RPBE//r2SCAN+rVV10 run on bare β-Si3N4(0001), reaction Hf(NEtMe)4 → Hf(NEtMe)3* + NEtMe* (dissociative adsorption), 1.50 nm² cell (remark: r2SCAN+rVV10 missed its lab check on barriers; other bonds change too) finished: reverse barrier = 0.89 eV
RPBE//r2SCAN+rVV10 run on pristine MgO(100), etch step *Mg + *OH + HCl(g) → *Mg-Cl + H2O(g) (HCl turning OH into H2O; once the site has reacted with 1 HCl), lateral cell size: 1.41 nm² (remark: not checked against measurements; the product is barely a minimum) finished: reverse barrier (from the adsorbed products) = 0.02 eV
HSE06 run on Si dangling bond with two Ge back bonds and one Si back bond near the interface between a HfO₂/SiO₂ stack and Si₀.₇₅Ge₀.₂₅(001) strained to the Si lattice constant, 0.6 Å into the Si0.75Ge0.25 from interface 4, the lower (001) face of Si0.75Ge0.25 against SiO2, total charge +1, reaction: Si-H + H on an anion → bare Si + H2 (remark: one path at one site in one model; an end point may not be fully relaxed; the path dips below its end; this method missed its lab check) finished: reverse barrier = 0.50 eV, reaction energy (final less initial state) = -0.03 eV
ωB97M-V//r2SCAN+rVV10 run on non-crystalline HfO₂ with 6.7 F atoms per square nanometre, etch step *HfF4 + *O + HF(g) + H2O(g) → *HfF4-F + *O-H + H2O(g) (HF splitting its H-F bond over HfF4 and O, with H2O as the proton's relay), Hf site with initial d(Hf–O) = 1.96, 2.03, 2.03 Å and d(Hf–F) = 2.16, 2.18, 2.25, 2.43 Å, 1.19 nm² supercell (remark: not checked against measurements; a barrierless path may exist; a higher saddle may lie on the way; one patch of a glass that a learned potential made; one site of one small amorphous model; other bonds change too; the product isn't quite the equation's; the saddle covers only a later part of the step; the saddle covers only part of the step; the surface is metastable, as it has a lower form) finished: reverse barrier (from the adsorbed products) = 0.33 eV
rev-vdW-DF2//r2SCAN+rVV10 run on Si(111), with one F on each top Si atom, etch step (*Si)3SiF + FNO(g) → (*Si)2SiF2 + *Si(NO) (FNO breaking the Si-Si back bond), 1.15 nm² cell (remark: r2SCAN+rVV10 missed its lab check on barriers; a lower path may exist; a structure isn't fully relaxed; other bonds change too; the path was followed in a higher electronic state) finished: reverse barrier = 2.32 eV
HSE06 run on O vacancy near the amorphous HfO₂/amorphous InGaZnO₄ interface, 6.7 Å into the amorphous InGaZnO4 from interface 2, total charge 0, reaction: the O vacancy + H2 → 2 H on its cations (remark: one path at one site in one model; may include a change elsewhere in the stack; the products have a lower arrangement; not checked against measurements) finished: reverse barrier = 1.05 eV
HISS run on a regular O atom near the interface of amorphous Al2O3 on β-Ga2O3(-201), 2.6 Å into the amorphous Al2O3 from interface 2, total charge +1, reaction: O-H → H on another O, sought towards the channel's middle (remark: one path at one site in one model; the products have a lower arrangement; not checked against measurements) finished: reverse barrier = 0.74 eV, reaction energy (final less initial state) = -0.55 eV
RPBE//r2SCAN+rVV10 run on InP(100)-(2×2), ending in P dimers with one H each, etch step *In + *PH2 + HF(g) → *In-F + PH3(g) (HF turning PH2 into PH3; once the site has reacted with 1 HF), in-plane supercell area: 1.39 nm2 (remark: not checked against measurements; a spin crossing wasn't calculated; the product is barely a minimum) finished: reverse barrier (from the adsorbed products) = 0.05 eV
r²SCAN run on O vacancy near the amorphous Al₂O₃/amorphous InGa₃Zn₂O₈ interface, 1.2 Å into the amorphous Al2O3 from interface 1, total charge 0, reaction: the O vacancy + H2 → 2 H on its cations (remark: one path at one site in one model; the products have a lower arrangement; not checked against measurements) finished: reverse barrier = 0.83 eV, reaction energy (final less initial state) = -0.29 eV
r2SCAN+rVV10 run on Ge(100)-(2×1), with one H on each dimer atom, etch step (*Ge)GeF3 + H2O(g) → *GeH + GeF3(OH)(g) (H2O breaking the last Ge-Ge back bond; once the site has reacted with 2 HF), 1.28 nm² cell (remark: this method missed its lab check on barriers; may include the relief of strain in an etched pit) finished: reverse barrier (from the adsorbed products) = 1.63 eV
rev-vdW-DF2//r2SCAN+rVV10 run on fluorinated w-ZnO(101̄0) (11.9 F/nm²), ligand transfer F* + HBr → Br* + HF, which hands Br to a top Zn atom (originally bonded to 4 F and 1 O), in-plane supercell area: 1.34 nm2 (remark: r2SCAN+rVV10 missed its lab check on barriers; a higher saddle may lie on the way; the saddle covers only a later part of the step; the saddle covers only part of the step; the surface is metastable, as it has a lower form) finished: reverse barrier (from the adsorbed products) = 0.70 eV
rev-vdW-DF2//r2SCAN+rVV10 run on otherwise H-covered 4H-SiC(000-1) with bilayer steps, reaction CH3* + H* → CH4(g) (recombinative desorption) at two neighbouring atoms of a step's edge (Si-CH3 and Si-H), 2.62 nm² cell (remark: r2SCAN+rVV10 missed its lab check on barriers; a spin crossing wasn't calculated; a state with two lone dangling bonds may have a lower, spin-polarized form; a structure isn't fully relaxed; its electronic state is in doubt) finished: reverse barrier (from the adsorbed products) = 0.71 eV
HSE06-D3(BJ)//r2SCAN+rVV10 with a CCSD(T) cluster correction run on otherwise H-covered Si(110), reaction GeH3* + H* → GeH2* + H2(g) (elimination from an adsorbed fragment; the group's H leaves with the other site's H) at two bonded surface atoms (Ge-GeH3 and Ge-H), 1.25 nm² cell (remark: not checked against measurements; may be too high, as the path was followed without spin; the path's product lies well above the lowest) finished: reverse barrier (from the adsorbed products) = 0.29 eV
rev-vdW-DF2//r2SCAN+rVV10 run on clean Si(001)-2×1, reaction BH3(g) → BH2* + H* (dissociative adsorption; BH2 goes to the Sb atom and H to the Si atom) at the two atoms of one dimer (bare Si and bare Sb), 2.36 nm² cell (remark: r2SCAN+rVV10 missed its lab check on barriers; a higher saddle may lie on the way; other bonds change too) finished: reverse barrier = 0.81 eV
r²SCAN run on O vacancy near the amorphous HfO₂/amorphous InGaZn₄O₇ interface, 1.8 Å into the amorphous HfO2 from interface 1, total charge 0, reaction: the O vacancy + H2 → 2 H on its cations (remark: one path at one site in one model; may include a change elsewhere in the stack; not checked against measurements) finished: reverse barrier = 1.51 eV
HISS run on V_O near the orthorhombic Hf₀.₅Zr₀.₅O₂(100)/amorphous SiO₂ interface, 1.8 Å into the amorphous SiO2 from interface 1, total charge 0, reaction: Si-Si + H2 → Si-H + H-Si (remark: one path at one site in one model; may include a change elsewhere in the stack; the products have a lower arrangement; not checked against measurements) finished: reverse barrier = 2.31 eV, reaction energy (final less initial state) = 0.19 eV
r2SCAN+rVV10 run on clean β2(2×4) reconstruction of GaAs(001), reaction GaCl3(g) → GaCl2* + Cl* (dissociative adsorption; GaCl2 goes to the Ga atom and Cl to the As atom) at a threefold atom at the trench's edge and the dimer atom that it bears (bare Ga and bare As), 2.55 nm² simulation cell (remark: this method missed its lab check on barriers; one fragment hasn't reached its own site; other bonds change too) finished: reverse barrier = 0.07 eV
HISS run on a Si dangling bond (backed by two Si and one O) near the interface of HfO2/SiO2 on Si(001), 0.6 Å into the Si from interface 1, the upper (001) face of Si against SiO2, total charge 0, reaction: Si• + HF → Si-F + H (remark: one path at one site in one model; the released atom ends up bonded, not free; not checked against measurements) finished: reverse barrier = 1.87 eV
r²SCAN run on N vacancy close to the Al₀.₂₅Ga₀.₇₅N(0001)/Al₂O₃ interface, 1.5 Å into the Al0.25Ga0.75N from interface 1, the Ga face, (0001), of Al0.25Ga0.75N against Al2O3, total charge +1, reaction: the N vacancy + H2 → 2 H on its cations (remark: one path at one site in one model; the H2 is bound to the site; not checked against measurements) finished: reverse barrier = 1.77 eV
HSE06-D3(BJ)//r2SCAN+rVV10 run on otherwise clean germanium (001)-(2×1) surface, reaction SiH2* → SiH* + H* (decomposition of an adsorbed fragment; the group's H moves to a surface Ge atom that is bonded to its site) bridging neighbouring atoms of two dimers in one row (Ge and Sn), 2.56 nm² simulation cell (remark: r2SCAN+rVV10 missed its lab check on barriers; other bonds change too; the surface rearranged as it relaxed) finished: reverse barrier = 0.34 eV
RPBE run on Ga DB backed by three N atoms near the GaN(11̄00)/SiO₂ interface, 0.7 Å into the GaN from interface 2, total charge 0, reaction: Ga• + H2 → Ga-H + H (remark: one path at one site in one model; a doubtful saddle; no saddle lies above both ends; the end was held apart, and is no minimum; not checked against measurements) finished: reverse barrier = 0.00 eV
r2SCAN+rVV10 run on near-interface Si dangling bond with three O back-bonds at SiO₂/Si-strained Si₀.₇₅Ge₀.₂₅(001), 3.6 Å into the amorphous SiO2 from interface 2, total charge 0, reaction: Si-F + H2O → Si-OH + HF (remark: one path at one site in one model; the products have a lower arrangement; not checked against measurements) finished: reverse barrier = 0.66 eV, reaction energy (final less initial state) = 0.60 eV
ωB97M-V//r2SCAN+rVV10 run on clean InAs(111)B-(2×2) surface, reaction H2S(g) → SH* + H* (dissociative adsorption) at two atoms of one trimer (bare As and bare As), 1.92 nm² simulation cell (remark: r2SCAN+rVV10 missed its lab check on barriers; other bonds change too) finished: reverse barrier = 0.60 eV
r2SCAN+rVV10 run on As dangling bond with one As, one Ga and one In back-bond near the Al₂O₃/As-terminated In₀.₅Ga₀.₅As(001) interface, 1.3 Å into the In0.5Ga0.5As from interface 1, the upper As-terminated (001) face of In0.5Ga0.5As against Al2O3, total charge 0, reaction: As• + H2O → As-OH + H (remark: one path at one site in one model; the released atom ends up bonded, not free; an end point may not be fully relaxed; more than one step, with one saddle converged; not checked against measurements) finished: reverse barrier = 0.33 eV
HSE06-D3(BJ)//r2SCAN+rVV10 run on amorphous AlOF, ligand transfer F* + Hacac → acac* + HF, which hands acac to a top Al atom (originally bonded to 4 F and 2 O), 1.39 nm² cell (remark: r2SCAN+rVV10 missed its lab check on barriers; a higher saddle may lie on the way; a lower path may exist; one site of one small amorphous model; other bonds change too; the barrier may be largely the molecule's release from another site; the starting site has a lower form) finished: reverse barrier (from the adsorbed products) = 0.14 eV
HISS run on an O vacancy near the interface of amorphous SiO2 on amorphous InGaZnO4, 3.1 Å into the amorphous InGaZnO4 from interface 2, total charge +1, reaction: H in the O vacancy → the vacancy + H on a nearby anion (remark: one path at one site in one model; the products have a lower arrangement; not checked against measurements) finished: reverse barrier = 0.69 eV, reaction energy (final less initial state) = 0.51 eV
r2SCAN+rVV10 run on α-cristobalite SiO2(101) with 4.9 Si-H per nm², etch step (*O)3SiH + HF(g) + NH3(g) → (*O)2SiHF + *OH + NH3(g) (HF breaking the Si-O back bond, with NH3 as the proton's relay), 1.63 nm² cell (remark: this method missed its lab check on barriers; a higher saddle may lie on the way; the saddle covers only a later part of the step; the saddle covers only part of the step) finished: reverse barrier (from the adsorbed products) = 0.09 eV
HSE06-D3(BJ)//r2SCAN+rVV10 run on bare rutile SnO2(110), reaction SiMe3(NMe2) → SiMe3* + NMe2* (dissociative adsorption), 1.29 nm² simulation cell (remark: r2SCAN+rVV10 missed its lab check on barriers; a spin crossing wasn't calculated; charge probably enters the slab's conduction band, so it's sensitive to the k-mesh and method; its electronic state is in doubt; sensitive to the slab's thickness; the path was followed in a higher electronic state) finished: reverse barrier = 1.62 eV
HSE06-D3(BJ)//r2SCAN+rVV10 run on pristine anatase TiO₂(001), etch step CF4(g) → CF3 (on 1 O and 1 Ti) + F (on 1 Ti) (CF4 breaking its C-F bond), in-plane supercell area: 1.28 nm2 (remark: not checked against measurements; a higher saddle may lie on the way; the saddle covers only a later part of the step; the saddle covers only part of the step) finished: reverse barrier = 4.25 eV
r2SCAN+rVV10 run on an O dangling bond (backed by one Si) near the interface of SiO2 on Si(001), 3.8 Å into the amorphous SiO2 from interface 1, total charge 0, reaction: O-H + H′2 → O-H′ + HH′ (remark: one path at one site in one model; the same calculation in HSE06 missed its lab check) finished: reverse barrier = 2.78 eV
HSE06 run on carbon dangling bond with three silicon back bonds near the interface between SiO₂ and the polar surfaces of 4H-SiC, 0.8 Å into the 4H-SiC from interface 2, the C face, (000-1), of 4H-SiC against SiO2, total charge 0, reaction: C• + H2 → C-H + H (remark: one path at one site in one model; the products have a lower arrangement; this method missed its lab check) finished: reverse barrier = 0.19 eV, reaction energy (final less initial state) = -0.15 eV
HISS run on N DB with two Si back bonds near the Si₃N₄/(001) Si interface, 3.1 Å into the amorphous Si3N4 from interface 1, total charge 0, reaction: N• + H2 → N-H + H (remark: one path at one site in one model; the products have a lower arrangement; not checked against measurements) finished: reverse barrier = 0.75 eV